Simulation summary

- Ac3Ru2O10 [C2/m]: r2SCAN average Bader charge of Ac 2.35 e, average Bader charge of Ru 2.08 e, average Bader charge of O -1.12 e